Computed values

Crystal & System & Functional & Remark & Vertical distance above the highest heavy atom of the adsorbate-free surface [Å] \\
\hline
Si(100)-(2×1) slab with one OH at the same end of every dimer in a row and one H at the opposite end & Cl atom (bonded to Sn; Cl-Sn 2.34 Å) of intact adsorbed SnCl4, θ = 0.85 nm⁻² & r²SCAN+rVV10 & the surface is metastable, as it has a lower form; at best metastable, as a reacted form is lower & 3.8 \\
bare (0001)-oriented slab of hexagonal La2O3 & F atom (in F4S; bonded to S, and to La of the surface; F-S 1.85 Å, F-surface La 2.73 Å) of reacted SF6 (split into F4S (on La) and 2 × F (on La)), θ = 0.83 nm⁻² & r²SCAN+rVV10 & other products may be lower & 1.5 \\
clean (010) face of orthorhombic NiSi (Pnma, shortest axis b) & O atom (bonded to C; O-C 1.14 Å; one of 3 alike) of intact adsorbed dicobalt hexacarbonyl tert-butylacetylene, θ = 0.44 nm⁻² & r²SCAN+rVV10 & the thin slab distorts; the surface is metastable, as it has a lower form; partly dissociated, with a bond stretched by over 18%; a bond of the surface opens & 5.0 \\
bare, unpassivated (10-10) GaN & O atom (in C6O5W; bonded to C, and to Ga of the surface; O-C 1.27 Å, O-surface Ga 2.03 Å) of reacted W(CO)6 (split into C6O5W (on Ga and N) and O (on Ga)), θ = 1.01 nm⁻² & r²SCAN+rVV10 & other products may be lower & 1.5 \\
hydroxylated m-HfO2(-111) with terminal and bridging OH coverages of 2.3 and 2.3 nm⁻² & C atom (in C12H30N4W; bonded to N and 3 C; C-N 1.44 Å, C-C 1.53 to 1.54 Å) of reacted W(NtBu)2(NMe2)2 (turned into C12H31N4OW (with OH from the slab, on Hf and O)), θ = 0.57 nm⁻² & r²SCAN+rVV10 & other products may be lower & 4.0 \\